1. PtAu4Ag4 (001) surface (I4/mmm, No. 139), 4.1 Å slab: HSEsol (remark: doubtful: it includes the strain energy of another functional's geometry) surface energy 1.23 J/m2
2. Pb3Sn2STe4 (11-20) surface (R3m, No. 160), 8.9 Å slab: GGA-PBEsol surface energy 0.31 J/m2
3. MnFe3 (P4/mmm), (110) surface, 3.9 Å film: MEAM (force field) surface energy 2.01 J/m2
4. Mg3IrCu2 (10-10) surface (P-3m1, No. 164), 11.4 Å slab: HSE (remark: doubtful: it includes the strain energy of another functional's geometry) surface energy 1.49 J/m2
5. Ga2AlN3 (110) surface (C222_1, No. 20), 8.5 Å slab: MACE-MPA-0+D3(BJ) (machine-learned potential) surface energy 3.21 J/m2
6. BaMnF4 (010) surface (Cmc2_1, No. 36), 22.6 Å slab: GGA-PBEsol (remark: not the ground state) surface energy 0.32 J/m2
7. HfAu4Ga (100) surface (Cmmm, No. 65), 7.3 Å slab: r²SCAN+SOC (remark: doubtful: it includes the strain energy of another functional's geometry) surface energy 1.09 J/m2
8. Hf2Al (100) surface (I4/mcm, No. 140), 10.1 Å slab: r²SCAN surface energy 2.21 J/m2
9. SrLaNiO4 (100) surface (I4mm, No. 107), 7.6 Å slab: MACE-MPA-0 (machine-learned potential) surface energy 1.05 J/m2
10. LuVO4 (001) surface (P2/c, No. 13), 10.1 Å slab: GGA-PBEsol surface energy 0.59 J/m2
11. V4AgGaC2 (11-20) surface (P-6m2, No. 187), 4.3 Å slab: GGA-PBEsol surface energy 2.72 J/m2
12. CaMgS2 (001) surface (Cmcm, No. 63), 10.9 Å slab: PBEsol+D3(BJ) (remark: doubtful: it includes the strain energy of another functional's geometry) surface energy 0.62 J/m2
13. Hf4CuGa (101) surface (P4/mcc, No. 124), 4.0 Å slab: optB88-vdW (remark: doubtful: it includes the strain energy of another functional's geometry) surface energy 1.92 J/m2
14. Ru5Pt2 (Immm), (010) surface, 7.6 Å film: r²SCAN surface energy 2.86 J/m2
15. AuPd2InSn2 (P-3m1), (10-10) surface, 11.9 Å film: GGA-PBEsol surface energy 0.75 J/m2
16. Zr2N (10-10) surface (P-3m1, No. 164), 11.3 Å slab: WC (remark: doubtful: it includes the strain energy of another functional's geometry) surface energy 2.41 J/m2